First-principles data

Within HSE06 on r2SCAN geometries, germanium-doped GaAs (F-43m) with a dopant concentration of 8.1×10²⁰ atoms/cm³ (3.7% of the arsenic replaced) (neutral dopants in a periodic supercell, undoped r2SCAN lattice parameters, without SOC) (remark: not checked against measurements) is found to have an E_V − E_F (undoped host with the same number of holes in jellium) of 0.264 eV.
the gas-phase ion-pair formation e⁻ + Nb(O)Me → NbMe⁺ + O⁻ + e⁻ was studied in CCSD(T)//ωB97X-D3(BJ) (remark: not checked against measurements; some of this molecule's thresholds have a large triples correction), where its thermochemical threshold at 0 K equals 13.05 eV.